Simulation summary

1. Cl-covered Ge(110), neutral Pb atom on Ge's site, 1.36 nm² cell: HSE06-D3(BJ)//r²SCAN+rVV10 (remark: r2SCAN+rVV10 missed its lab check; includes the strain of a crowded layer) E_seg (layer 6 → top layer), negative if favorable 0.15 eV, ΔE_seg(L6→L2), negative for favourable segregation -0.06 eV, E_seg (layer 6 → layer 3), negative if favorable -0.05 eV, layer-6-to-layer-4 segregation energy, negative values favour segregation -0.04 eV